Simulation summary

We ran r2SCAN on a Zn atom (bonded to 4 O; 2.82 Å from the defect) at interstitial H (charge +1; as a hydroxyl; nearest metals Zn at 2.6 Å, In at 2.6 Å, Ga at 2.6 Å, In at 2.7 Å and Zn at 2.8 Å) in InGaZnO4 (amorphous) (remark: such values missed their lab check; a learned potential made the glass; includes a lasting rearrangement of the glass) and found that its nuclear quadrupole coupling constant C_Q of ⁶⁷Zn is 23.9 MHz and its asymmetry η_Q of the quadrupole coupling tensor is 0.47.
We ran LAK on r2SCAN geometries on a Zn atom (with a share of the trapped electrons; neighbours O at 1.99, 2.00 and 2.11 Å; nearest metal Ga at 2.37 Å; 1.74 Å from the defect) at an O vacancy holding one H (charge -1; as H on metal; the missing O was bonded to 2 Ga and 1 Zn; nearest metals Ga at 1.6 Å, Zn at 1.7 Å, Ga at 1.9 Å, Ga at 2.9 Å and Zn at 3.4 Å) in amorphous In-Ga-Zn-O (In:Ga:Zn = 1:3:2) (remark: such values missed their lab check; a learned potential made the glass; it may ionize in a larger cell; metals trap two of the electrons, and in HSE06 such forms are almost never as stable as charge +1) and found that its nuclear quadrupole coupling constant C_Q of ⁶⁷Zn is 13.9 MHz and its asymmetry η_Q of the quadrupole coupling tensor is 0.66.
When a Zn atom (bonded to 4 O; 3.29 Å from the defect) at interstitial H (charge +1; as a hydroxyl; nearest metals Zn at 2.4 Å, Zn at 2.5 Å, In at 2.7 Å, In at 2.7 Å and Zn at 3.0 Å) in In-Zn-O in the amorphous phase (In:Zn at. ratio 1:2) is calculated with HSE06 on r2SCAN geometries (remark: such values missed their lab check; a learned potential made the glass; the sign means little, as η is near 1), the nuclear quadrupole coupling constant C_Q of ⁶⁷Zn is -10.2 MHz.
When a Zn atom (bonded to 4 O; 3.84 Å from the defect) at an O vacancy holding one H (charge +1; as H on metal; the missing O was bonded to 3 In and 1 Zn; nearest metals In at 2.1 Å, In at 2.2 Å, In at 2.6 Å, Zn at 3.3 Å and In at 3.4 Å) in In-Zn-O in the amorphous phase (In:Zn at. ratio 5:1) is calculated with r2SCAN (remark: such values missed their lab check; a learned potential made the glass), the nuclear quadrupole coupling constant C_Q of ⁶⁷Zn is 24.7 MHz and the asymmetry η_Q of the quadrupole coupling tensor is 0.72.
We ran r2SCAN on a Zn atom (bonded to 4 O; 3.07 Å from the defect) at an O vacancy holding two H (charge +2; as one H on metal and a hydroxyl; the missing O was bonded to 2 In and 2 Zn; nearest metals In at 1.9 Å, Zn at 2.1 Å, Zn at 2.2 Å, Ga at 3.1 Å and In at 3.2 Å) in amorphous In-Ga-Zn-O (In:Ga:Zn = 1:1:4) (remark: such values missed their lab check; a learned potential made the glass) and found that its nuclear quadrupole coupling constant C_Q of ⁶⁷Zn is 15.7 MHz and its asymmetry η_Q of the quadrupole coupling tensor is 0.66.
We ran r2SCAN with semicore states on a Zn atom (bonded to 5 O at 1.96 to 2.26 Å) in amorphous In-Ga-Zn-O (In:Ga:Zn = 1:4:1) (defect-free, quenched sample 8) (remark: such values missed their lab check; a learned potential made the glass) and found that its nuclear quadrupole coupling constant C_Q of ⁶⁷Zn is -29.5 MHz.
We ran r2SCAN with semicore states on a Zn atom (bonded to 4 O at 1.94 to 2.11 Å) in amorphous In-Zn oxide (In:Zn = 1:1) (defect-free, quenched sample 5) (remark: such values missed their lab check; a learned potential made the glass) and found that its nuclear quadrupole coupling constant C_Q of ⁶⁷Zn is 19.4 MHz.
When a Zn atom (with a share of the trapped electrons; neighbours O at 1.91 and 1.96 Å; nearest metal Ga at 2.32 Å; 1.83 Å from the defect) at an O vacancy holding one H (charge -1; as H on metal; the missing O was bonded to 2 Ga and 1 Zn; nearest metals Ga at 1.4 Å, Zn at 1.8 Å, Ga at 2.2 Å, Ga at 3.1 Å and Ga at 3.2 Å) in Ga-Zn-O in the amorphous phase (Ga:Zn at. ratio 2:1) is calculated with HSE06 on r2SCAN geometries (remark: such values missed their lab check; a learned potential made the glass; metals trap two of the electrons), the nuclear quadrupole coupling constant C_Q of ⁶⁷Zn is 45.3 MHz and the asymmetry η_Q of the quadrupole coupling tensor is 0.57.
When a Zn atom (bonded to 4 O at 1.91 to 2.08 Å) in amorphous In-Ga-Zn-O (In:Ga:Zn = 2:1:2) (defect-free, quenched sample 6) is calculated with r2SCAN with semicore states (remark: such values missed their lab check; a learned potential made the glass), the nuclear quadrupole coupling constant C_Q of ⁶⁷Zn is 19.0 MHz.
When a Zn atom (bonded to 4 O; 2.05 Å from the defect) at an O vacancy (charge +2; the missing O was bonded to 1 In, 1 Ga and 1 Zn; nearest metals Ga at 1.8 Å, Zn at 2.1 Å, In at 2.4 Å, Zn at 3.3 Å and In at 3.4 Å) in amorphous In-Ga-Zn-O (In:Ga:Zn = 5:1:3) is calculated with LAK on r2SCAN geometries (remark: such values missed their lab check; a learned potential made the glass), the nuclear quadrupole coupling constant C_Q of ⁶⁷Zn is 45.5 MHz.
When a Zn atom (bonded to 3 O and 1 H; to 4 O without the defect; 1.80 Å from the defect) at an O vacancy holding one H (charge -1; as H on metal; the missing O was bonded to 2 In and 1 Ga; nearest metals In at 1.9 Å, Ga at 1.9 Å, In at 2.4 Å, Zn at 2.6 Å and Zn at 3.3 Å) in amorphous In-Ga-Zn-O (In:Ga:Zn = 2:1:3) is calculated with r2SCAN (remark: such values missed their lab check; a learned potential made the glass; it may ionize in a larger cell; metals trap two of the electrons, and in HSE06 such forms are almost never as stable as charge +1), the nuclear quadrupole coupling constant C_Q of ⁶⁷Zn is 25.6 MHz and the asymmetry η_Q of the quadrupole coupling tensor is 0.63.
When a Zn atom (bonded to 5 O; to 4 O without the defect; 3.85 Å from the defect) at interstitial H (charge -1; as H on metal; nearest metals Ga at 1.6 Å, Zn at 2.2 Å, Zn at 2.8 Å, Ga at 2.9 Å and Ga at 3.0 Å) in Ga-Zn-O in the amorphous phase (Ga:Zn at. ratio 5:1) is calculated with LAK on r2SCAN geometries (remark: such values missed their lab check; a learned potential made the glass; usually not the lowest form at this charge), the nuclear quadrupole coupling constant C_Q of ⁶⁷Zn is -11.4 MHz.
We ran LAK on r2SCAN geometries on a Zn atom (bonded to 4 O at 1.95 to 2.07 Å) in In-Zn-O in the amorphous phase (In:Zn at. ratio 1:3) (defect-free, quenched sample 7) (remark: such values missed their lab check; a learned potential made the glass) and found that its nuclear quadrupole coupling constant C_Q of ⁶⁷Zn is -20.5 MHz.
When a Zn atom (bonded to 4 O at 1.97 to 2.04 Å) in In-Zn-O in the amorphous phase (In:Zn at. ratio 1:5) (defect-free, quenched sample 3) is calculated with r2SCAN with semicore states (remark: such values missed their lab check; a learned potential made the glass), the nuclear quadrupole coupling constant C_Q of ⁶⁷Zn is 22.1 MHz.
We ran r2SCAN with semicore states on a Zn atom (bonded to 4 O at 1.93 to 2.02 Å) in Ga-Zn-O in the amorphous phase (Ga:Zn at. ratio 1:5) (defect-free, quenched sample 7) (remark: such values missed their lab check; a learned potential made the glass; the sign means little, as η is near 1) and found that its nuclear quadrupole coupling constant C_Q of ⁶⁷Zn is -16.2 MHz.
When a Zn atom (bonded to 4 O; 3.73 Å from the defect) at interstitial H (charge -1; as a hydroxyl; nearest metals Zn at 2.4 Å, Ga at 2.6 Å, In at 2.7 Å, In at 2.8 Å and Ga at 3.0 Å) in amorphous In-Ga-Zn-O (In:Ga:Zn = 2:3:1) is calculated with LAK on r2SCAN geometries (remark: such values missed their lab check; a learned potential made the glass; it may ionize in a larger cell; metals trap two of the electrons, and in HSE06 such forms are almost never as stable as charge +1), the nuclear quadrupole coupling constant C_Q of ⁶⁷Zn is 21.7 MHz.
We ran LAK on r2SCAN geometries on a Zn atom (bonded to 4 O; 3.93 Å from the defect) at interstitial H (charge -1; as H on metal; nearest metals Zn at 1.6 Å, Zn at 1.7 Å, Zn at 2.8 Å, Zn at 2.8 Å and Ga at 2.9 Å) in amorphous In-Ga-Zn-O (In:Ga:Zn = 1:3:6) (remark: such values missed their lab check; a learned potential made the glass; usually not the lowest form at this charge; includes a lasting rearrangement of the glass) and found that its nuclear quadrupole coupling constant C_Q of ⁶⁷Zn is 23.7 MHz.
We ran LAK on r2SCAN geometries on a Zn atom (bonded to 3 O; to 4 O without the defect; 1.88 Å from the defect) at an O vacancy (charge 0; the missing O was bonded to 1 Ga and 3 Zn; nearest metals Zn at 1.5 Å, Zn at 1.6 Å, Zn at 1.9 Å, Ga at 1.9 Å and Zn at 3.7 Å) in Ga-Zn-O in the amorphous phase (Ga:Zn at. ratio 1:1) (remark: such values missed their lab check; a learned potential made the glass) and found that its nuclear quadrupole coupling constant C_Q of ⁶⁷Zn is -23.0 MHz.
We ran HSE06 on r2SCAN geometries on a Zn atom (neighbours O at 1.89, 1.89, 2.13 and 2.14 Å; nearest metal Zn at 2.73 Å; 3.43 Å from the defect) at an O vacancy (charge +2; the missing O was bonded to 3 Zn; nearest metals Zn at 1.8 Å, Zn at 1.9 Å, Ga at 3.0 Å, Ga at 3.1 Å and Ga at 3.2 Å) in Ga-Zn-O in the amorphous phase (Ga:Zn at. ratio 1:2) (remark: such values missed their lab check; a learned potential made the glass; includes a lasting rearrangement of the glass) and found that its nuclear quadrupole coupling constant C_Q of ⁶⁷Zn is -34.6 MHz and its asymmetry η_Q of the quadrupole coupling tensor is 0.61.
We ran HSE06 on r2SCAN geometries on a Zn atom (bonded to 4 O; 3.82 Å from the defect) at interstitial H (charge -1; as a hydroxyl; nearest metals Zn at 2.5 Å, Zn at 2.6 Å, In at 2.7 Å, In at 2.8 Å and In at 2.9 Å) in In-Zn-O in the amorphous phase (In:Zn at. ratio 2:1) (remark: such values missed their lab check; a learned potential made the glass; metals trap two of the electrons, and in HSE06 such forms are almost never as stable as charge +1; includes a lasting rearrangement of the glass) and found that its nuclear quadrupole coupling constant C_Q of ⁶⁷Zn is -24.4 MHz.
We ran LAK on r2SCAN geometries on a Zn atom (bonded to 4 O; 3.84 Å from the defect) at an O vacancy holding two H (charge 0; as two H on metals; the missing O was bonded to 2 In, 1 Ga and 1 Zn; nearest metals In at 2.0 Å, In at 2.2 Å, Ga at 2.3 Å, Zn at 2.8 Å and Ga at 3.3 Å) in amorphous In-Ga-Zn-O (In:Ga:Zn = 3:1:2) (remark: such values missed their lab check; a learned potential made the glass; includes a lasting rearrangement of the glass) and found that its nuclear quadrupole coupling constant C_Q of ⁶⁷Zn is 38.7 MHz.
When a Zn atom (bonded to 5 O; 2.76 Å from the defect) at interstitial H (charge -1; as a hydroxyl; nearest metals In at 2.5 Å, Zn at 2.6 Å, In at 2.7 Å, In at 2.7 Å and Zn at 2.8 Å) in amorphous In-Ga-Zn-O (In:Ga:Zn = 1:2:1) is calculated with LAK on r2SCAN geometries (remark: such values missed their lab check; a learned potential made the glass; it may ionize in a larger cell; metals trap two of the electrons, and in HSE06 such forms are almost never as stable as charge +1; includes a lasting rearrangement of the glass), the nuclear quadrupole coupling constant C_Q of ⁶⁷Zn is 28.0 MHz.
When a Zn atom (bonded to 3 O; to 4 O without the defect; 3.50 Å from the defect) at an O vacancy with one H 3.9 Å away (charge -1; as H on metal; the missing O was bonded to 2 In and 1 Zn; the metals nearest to the vacant site are Ga at 1.1 Å, Zn at 1.8 Å, Zn at 2.0 Å, In at 3.3 Å and Zn at 3.4 Å) in amorphous In-Ga-Zn-O (In:Ga:Zn = 3:1:1) is calculated with LAK on r2SCAN geometries (remark: such values missed their lab check; a learned potential made the glass; it may ionize in a larger cell; metals trap two of the electrons, and in HSE06 such forms are almost never as stable as charge +1), the nuclear quadrupole coupling constant C_Q of ⁶⁷Zn is 50.0 MHz.
When a Zn atom (bonded to 4 O; 2.74 Å from the defect) at an O vacancy (charge +2; the missing O was bonded to 3 In and 1 Ga; nearest metals Ga at 2.3 Å, In at 2.6 Å, In at 2.6 Å, In at 2.6 Å and Zn at 2.7 Å) in amorphous In-Ga-Zn-O (In:Ga:Zn = 4:1:1) is calculated with r2SCAN (remark: such values missed their lab check; a learned potential made the glass), the nuclear quadrupole coupling constant C_Q of ⁶⁷Zn is -13.8 MHz and the asymmetry η_Q of the quadrupole coupling tensor is 0.54.